With r2SCAN+rVV10, we obtain for a surface Ru atom (bonded to 9 Ru, and to Zn of the adsorbate; level with the adsorbate-free surface's top heavy atom; one of 3 alike) beside the adsorbed product of the step ZnEt* → Zn* + Et* (earlier: ZnEt2 dissociates at its bond to Et) on uncovered (0001) face of ruthenium (surface concentration Γ = 0.99 nm⁻²) (remark: the product may have lower forms) a shortest bond length Ru-Ru of 2.56 Å, a longest bond length Ru-Ru of 2.81 Å and a bond length Ru-Zn (to the adsorbate) of 2.55 Å.